Formula; Symmetry; Method; Remark; ΔE_mix vs. P-1 LiS and P-1 LiTe [meV per atom]
Li2TeS; Cm; PET-OMat-S (machine-learned potential); doubtful: the cell and its end members may not have kept one structure; 33.82